With rev-vdW-DF2, we obtain for an ordered monolayer of the phosphonic acid C11H25O4P (R-PO(OH)2 → RPO3H* + H*, R = 11-hydroxyundecyl, H* on a surface anion) on clean monoclinic HfO2(001) (surface density 3.79 molecules per nm², 1 in each cell) (remark: this kind of calculation missed its lab check; such changes were mostly too negative; includes a rearrangement of the surface) a work function shift relative to the uncoated surface, from the vacuum potential step in the absence of band bending of -1.52 eV. Calculations on an ordered monolayer of the alcohol C18H38O (R-OH → RO* + ½ H2, R = octadecyl) on bare W(110) (4.72 molecules per nm², 1 per cell) with rev-vdW-DF2 (remark: this kind of calculation missed its lab check; such changes were mostly too negative) yield a ΔΦ of -2.38 eV. With optB88-vdW on rev-vdW-DF2 geometries, we obtain for an ordered monolayer of the amine C8H19N (R-NH2 → RNH2*, R = octyl) on bare α-Al2O3(0001) (3.41 molecules per nm², 2 per cell) (remark: this kind of calculation missed its lab check; such changes were mostly too negative) a work function shift relative to the uncoated surface, from the vacuum potential step in the absence of band bending of -2.43 eV. With optB88-vdW on rev-vdW-DF2 geometries, we obtain for an ordered monolayer of the phosphonic acid C10H6F17O3P (R-PO(OH)2 → RPO3* + H2, R = 1H,1H,2H,2H-perfluorodecyl) on bare Cu(100) surface (surface density 2.63 molecules per nm², 1 in each cell) (remark: this kind of calculation missed its lab check; such changes were mostly too negative; noisy by about 0.05 eV) a ΔΦ of 1.63 eV. Calculations on an ordered monolayer of the alkyne C8H6 (R-C≡CH → RCC* + ½ H2, R = phenyl) on bare Ru(0001) surface (surface density 3.17 molecules per nm², 1 in each cell) with optB88-vdW on rev-vdW-DF2 geometries (remark: this kind of calculation missed its lab check; such changes were mostly too negative; noisy by about 0.05 eV) yield a ΔΦ of -1.13 eV. Calculations on an ordered monolayer of the silanetriol C12H12O3Si (O-H* + R-Si(OH)3 → O-Si(OH)2R* + H2O, R = biphenyl-4-yl) on α-cristobalite SiO2(101) with 4.9 single silanols per nm² (4.9 molecules per nm², 2 per cell) with r²SCAN+rVV10 on rev-vdW-DF2 geometries (remark: this kind of calculation missed its lab check; such changes were mostly too negative; the silanes aren't cross-linked; includes a rearrangement of the surface) yield a work function shift relative to the uncoated surface, from the vacuum potential step in the absence of band bending of -0.69 eV. With rev-vdW-DF2, we obtain for an ordered monolayer of the carboxylic acid C12H24O2 (R-COOH → RCOO* + H*, R = undecyl, H* on a surface anion) on TiO2(101) (anatase, clean surface) (surface density 2.58 molecules per nm², 1 in each cell) (remark: this kind of calculation missed its lab check; such changes were mostly too negative) a work function shift relative to the uncoated surface, from the vacuum potential step in the absence of band bending of -1.42 eV. With BEEF-vdW on rev-vdW-DF2 geometries, we obtain for an ordered monolayer of the phosphonic acid C6H7O3P (R-PO(OH)2 → RPO3H* + H*, R = phenyl, H* on a surface anion) on clean monoclinic ZrO2(-111) (surface density 2.25 molecules per nm², 1 in each cell) (remark: this kind of calculation missed its lab check; such changes were mostly too negative; protons moved, so the layer isn't quite the equation's product) a work function shift relative to the uncoated surface, from the vacuum potential step in the absence of band bending of -1.11 eV. With rev-vdW-DF2, we obtain for an ordered monolayer of the amine C8H19N (R-NH2 → RNH2*, R = octyl) on bare Mo(110) surface (surface density 4.77 molecules per nm², 1 in each cell) (remark: this kind of calculation missed its lab check; such changes were mostly too negative) a ΔΦ of -2.71 eV. With BEEF-vdW on rev-vdW-DF2 geometries, we obtain for an ordered monolayer of the thiol C7H8S (R-SH → RS* + ½ H2, R = benzyl) on bare Au(111) (4.58 molecules per nm², 2 per cell) (remark: this kind of calculation missed its lab check; without the metal adatoms that real thiolates bind; such changes were mostly too negative; without the herringbone reconstruction) a ΔΦ of -1.24 eV. Calculations on an ordered monolayer of the carboxylic acid C5H10O2 (R-COOH → RCOO* + H*, R = butyl, H* on a surface anion) on bare monoclinic WO3(001) (1.84 molecules per nm², 1 per cell) with rev-vdW-DF2 (remark: this kind of calculation missed its lab check; such changes were mostly too negative; protons moved, so the layer isn't quite the equation's product) yield a work function shift relative to the uncoated surface, from the vacuum potential step in the absence of band bending of -1.41 eV. With r²SCAN+rVV10 on rev-vdW-DF2 geometries, we obtain for an ordered monolayer of the alkyne C14H26 (R-C≡CH → RCC* + ½ H2, R = dodecyl) on clean (100) facet of TiN (surface density 3.74 molecules per nm², 1 in each cell) (remark: this kind of calculation missed its lab check; such changes were mostly too negative) a ΔΦ of 0.85 eV. With BEEF-vdW on rev-vdW-DF2 geometries, we obtain for an ordered monolayer of the phosphonic acid C2H7O3P (R-PO(OH)2 → RPO3H* + ½ H2, R = ethyl) on bare Co(0001) surface (surface density 3.17 molecules per nm², 1 in each cell) (remark: this kind of calculation missed its lab check; such changes were mostly too negative) a ΔΦ of -1.36 eV.